Computed values

When SnPbGe3Si in Cc is calculated with SevenNet-0 (machine-learned potential), the atomic volume is 28.3 Å^3/atom. We ran PET-MAD-S 1.6 (machine-learned potential) on BaRh2Sn in P63/mmc (-2% biaxial strain in the (10-10) plane) and found that its atomic volume is 24.8 Å^3/atom. When MnCuSr2O3Se in #129 is calculated with DFT-PBEsol, the atomic volume is 14.9 Å^3/atom. We ran PET-OMat-S (machine-learned potential) on Y3Cu4Ge4 in Immm and found that its atomic volume is 17.7 Å^3/atom.